Calculated properties

Calculations on gaseous Ir(EtCp)2 (name: bis(ethylcyclopentadienyl)iridium) with G0W0@ωB97X-D3(BJ)//ωB97X-D3(BJ) (remark: not checked against measurements) yield a binding energy of occupied level 25 (counted from the highest, with levels of like energy grouped) of 20.2 eV, a binding energy of occupied level 26 (counted from the highest, with levels of like energy grouped) of 22.2 eV, a binding energy of occupied level 27 (counted from the highest, with levels of like energy grouped) of 24.5 eV and a binding energy of occupied level 28 (counted from the highest, with levels of like energy grouped) of 26.8 eV.
Calculations on gaseous MoO(acac)2 (name: bis(acetylacetonato)oxomolybdenum) with G0W0@ωB97X-D3(BJ)//ωB97X-D3(BJ) (remark: not checked against measurements) yield a binding energy of occupied level 25 (counted from the highest, with levels of like energy grouped) of 17.3 eV, a binding energy of occupied level 26 (counted from the highest, with levels of like energy grouped) of 18.1 eV, a binding energy of occupied level 27 (counted from the highest, with levels of like energy grouped) of 19.4 eV, a binding energy of occupied level 28 (counted from the highest, with levels of like energy grouped) of 22.7 eV, a binding energy of occupied level 29 (counted from the highest, with levels of like energy grouped) of 24.0 eV and a binding energy of occupied level 30 (counted from the highest, with levels of like energy grouped) of 24.8 eV.